DFT results

Compound & System & Method & Remark & Initial-state O 1s core-level shift (CLS) from the mean O binding energy in the defect-free film [eV] & O 1s binding energy shift without final-state effects, relative to the same atom in the absence of the defect [eV] \\
\hline
amorphous In-Ga-Zn oxide (In:Ga:Zn = 1:1:2) & O atom (bonded to 1 In, 1 Ga and 2 Zn; 2.68 Å from the defect) at an O vacancy holding one H (charge -1; as H on metal; the missing O was bonded to 1 In and 2 Zn; nearest metals Zn at 1.6 Å, Zn at 1.9 Å, In at 2.0 Å, Zn at 3.0 Å and Zn at 3.1 Å) & r2SCAN & not checked against measurements; a learned potential made the glass; it may ionize in a larger cell; metals trap two of the electrons, and in HSE06 such forms are almost never as stable as charge +1; without the cell's charged background, about 0.2 eV higher per unit of positive charge; with the core hole its sign may differ & 0.07 & -0.08 \\